With mBEEF, we obtain for the (10-10) surface plane of MgVN2 in R-3m, rhombohedral (4.2 Å film) (remark: doubtful) a net magnetic moment μ of 0.35 Bohr magnetons per atom.